| crystal | symmetry | case | method | remark | result |
|---|---|---|---|---|---|
| wurtzite AlN doped with 33.3% Gd on the cation sites | - | (0001) thin film, in-plane biaxial strain -3%, one Al32Gd16N48 quasirandom supercell, homogeneous ferroelectric switching along the path through the planar h-BN-like configuration | HSE06 on r2SCAN+rVV10 geometries | 4f levels left out | calculated band gap (at the transition state) 2.17 eV |
| InGaZnO4 quenched into the amorphous state at 270 K ps⁻¹ | - | Ga atom (bonded to 4 O at 1.81 to 1.94 Å), pristine, quenched model 5 | r2SCAN | such values missed their lab check; a learned potential made the glass | quadrupole coupling C_Q of ⁷¹Ga -24.4 MHz; field-gradient asymmetry η 0.85 |
| Zn adatom on a free-standing 1T-HfS2 monolayer containing a single top-layer S vacancy | - | - | r2SCAN+rVV10 | this method missed its lab check | binding energy (at its deepest site, against the free atom, positive if bound) 1.14 eV; energy relative to the free atom (at the transition state for passing through) 0.65 eV; energy relative to bulk Zn (at its deepest site) 0.54 eV; energy relative to bulk Zn (at the transition state for passing through) 2.34 eV; energy relative to an adatom on the pristine sheet (at its deepest site) -0.96 eV; energy relative to an adatom on the pristine sheet (at the transition state for passing through) 0.83 eV |
| N on O's site in amorphous In-Zn oxide (In:Zn = 1:5) | - | at an O site originally bonded to Zn at 1.90 Å, Zn at 1.91 Å, Zn at 1.92 Å, In at 2.30 Å | HSE06 | a learned potential made the glass; not checked against measurements, and a related check on crystals missed; a single hole may be bound too weakly; one site in one model; may include the glass's own relaxation | effective correlation energy U -0.02 eV |
| amorphous Al2O3 with 7.2 OH/nm² | - | reaction O-H* + BCl3 → O-BCl2* + HCl, 1.11 nm² surface unit cell | ωB97M-V//r2SCAN+rVV10 | not checked against measurements; one patch of a glass that a learned potential made; other bonds change too; the slab has a lower form | reaction energy (from the separated reactants to the adsorbed products) -1.71 eV; reaction energy (from the separated reactants to the separated products) -1.19 eV; desorption energy of the gaseous product 0.52 eV |
| β-Ga2O3 | C2/m | Zn on Ga's site, charge 0, spin 1/2, on the Ga site with 4 O at a mean 1.84 Å, about Cs symmetry, nucleus: Ga with 6 O at 1.88 to 2.10 Å, 4.35 Å from the atom with the most spin, mean of 2 alike | PBEsol on HSE06 geometries | the sign means little, as η is near 1 | quadrupole coupling eQVzz/h of ⁶⁹Ga 15.4 MHz |
| TiCl3 adsorbed on Si-terminated C54-TiSi2(111) | - | - | detailed balance with unit sticking on RPBE//rev-vdW-DF2 | the same calculation in rev-vdW-DF2 missed its lab check on binding energies | log10 of the desorption rate constant in s⁻¹ (200 °C) 8.3; log10 of the desorption rate constant in s⁻¹ (300 °C) 9.7; log10 of the desorption rate constant in s⁻¹ (400 °C) 10.7 |
| removal of one neutral oxygen atom from TaOCl2⁺ in vacuum to leave TaCl2⁺ | - | - | ωB97M-V//ωB97X-D3(BJ) | not checked against measurements | dissociation energy at 0 K 7.03 eV |
| EtOH adsorbed on bare β-Si3N4(0001) | - | coverage 0.67 per nm², reacted: split into C2H5O (on Si) and H (on N), 1 O-H bond opened | rev-vdW-DF2//r2SCAN+rVV10 | not checked against measurements; the surface is metastable, as it has a lower form; other products may be lower | reactive adsorption energy from the gas (negative if exothermic) -3.73 eV |
| anatase (TiO2) | - | fluorine-for-oxygen substitution paired with an aluminum-for-titanium substitution, lowest-energy structure taken separately for each charge | HSE06 | not checked against measurements | lowest principal value of the elastic dipole (positive if it expands the crystal) (charge 0) -3.2 eV; middle principal value of the elastic dipole (positive if it expands the crystal) (charge 0) -2.8 eV; highest principal value of the elastic dipole (positive if it expands the crystal) (charge 0) -2.5 eV |
| CH3Cl* on the Ni-terminated δ-Ni2Si(100) surface (axes b < a < c) | - | - | rev-vdW-DF2 | - | shortest bond from adsorbate Cl to surface Ni 2.27 Å; longest C-H bond length within the adsorbate 1.10 Å; C-Cl bond length within the adsorbate 1.81 Å |
| phenol adsorbed on bare CoSi2(111), ending in a Si-Co-Si trilayer | - | coverage 0.91 per nm², intact | rev-vdW-DF2 | not checked against measurements | adsorption energy (negative if bound) -0.59 eV |
| complexation of aqueous [Ge(C2H3O2)(OH)3(H2O)] by C2H4O2 to form [Ge(C2H3O2)(C2H4O2)(OH)3] with loss of H2O | - | ligand, in any protonation state: acetate | PBE0-D3(BJ)/SMD//B3LYP-D4 with 12 explicit outer waters | not checked against measurements, and ωB97M-V/SMD's mean absolute error on binding constants is 1.8 log units | log10 of the equilibrium constant at 25 °C -2.8 |
| H-loss channel forming WO2⁻ in DEA to gaseous WO2H | - | - | B2GP-PLYP-D3(BJ)//ωB97X-D3(BJ) | not checked against measurements; spin-contaminated | thermochemical threshold energy at 0 K 1.32 eV |
| reaction Mo((CH3)3CN)(N(CH3)2)2* → Mo((CH3)3CN)(N(CH3)2)* + N(CH3)2* on Si-terminated Mo3Si(110) | - | - | rev-vdW-DF2 | - | Mo-N distance in the transition state (breaking bond) 3.37 Å; magnitude of the transition state's imaginary frequency (rigid slab) 143 cm-1; net Bader charge on the adsorbate in the transition state -1.70 e; zero-point correction to the forward barrier -0.08 eV |
| yttrium aluminum garnet (Y3Al5O12) | - | antimony-for-aluminum substitution, Wyckoff 16a site, 6-fold coordinated by O, mean neighbour distance 1.92 Å | r2SCAN with HSE06 band edges | the host's gap may be too narrow | transition level above valence band (+2/0) 4.13 eV; transition level below conduction band (+2/0) 2.13 eV |